PBEsol run on tetragonal Hf3Ir5B2 [P4/mbm], at the r2SCAN equilibrium geometry finished: mean Fermi velocity = 7.09 ×10⁵ m/s
HSE06 run on B82-Zr2Al [P63/mmc], r2SCAN structure finished: mean Fermi velocity = 4.49 ×10⁵ m/s
PBEsol run on Hf3Si2 [P4/mbm], r2SCAN structure finished: mean Fermi velocity = 3.58 ×10⁵ m/s
HSE06 run on tetragonal SrZn2Ge2 [I4/mmm], at the r2SCAN equilibrium geometry finished: mean Fermi velocity = 8.52 ×10⁵ m/s
LAK run on Heusler MgNi2In, at the r2SCAN equilibrium geometry finished: mean Fermi velocity = 6.43 ×10⁵ m/s
r2SCAN run on Ni2TaAl [Fm-3m], r2SCAN structure (remark: the lattice has imaginary phonons at 295 K in one or more functionals) finished: mean Fermi velocity = 4.32 ×10⁵ m/s
LAK run on vulcanite CuTe, crystal structure from r²SCAN, cell edges a, b, c in order of increasing length (remark: without dispersion, so weakly bound layers or chains may lie too far apart; the lattice has imaginary phonons at 295 K in one or more functionals) finished: mean Fermi velocity = 9.28 ×10⁵ m/s
PBEsol run on hexagonal Zr5Sb3S [P63/mcm], at the r2SCAN equilibrium geometry finished: mean Fermi velocity = 3.74 ×10⁵ m/s
r2SCAN with spin–orbit coupling run on La2Rh2Cd [P4/mbm], r2SCAN structure finished: mean Fermi velocity = 3.34 ×10⁵ m/s
r2SCAN with spin–orbit coupling run on Hf2Pd [Fd-3m], r2SCAN structure (remark: it has a gap, or nearly one, in some functional, so may be no metal) finished: mean Fermi velocity = 1.53 ×10⁵ m/s
LAK run on tetragonal Mg2Ir5AlB2 [P4/mbm], at the r2SCAN equilibrium geometry finished: mean Fermi velocity = 7.01 ×10⁵ m/s
LAK run on CrB-type CaSi [Cmcm], r2SCAN-relaxed structure, c < a < b finished: mean Fermi velocity = 4.61 ×10⁵ m/s
HSE06 run on BaHg2Tl2 [P42/mnm], r2SCAN structure finished: mean Fermi velocity = 5.73 ×10⁵ m/s
r2SCAN with spin–orbit coupling run on tetragonal Pd2Be [I4/mmm], at the r2SCAN equilibrium geometry finished: mean Fermi velocity = 9.38 ×10⁵ m/s
PBEsol run on Cs2Cu5Se4 [Cmcm], r2SCAN structure, axes a < c < b finished: mean Fermi velocity = 2.77 ×10⁵ m/s
r2SCAN run on hexagonal YPd2Al [P63/mmc], at the r2SCAN equilibrium geometry finished: mean Fermi velocity = 6.36 ×10⁵ m/s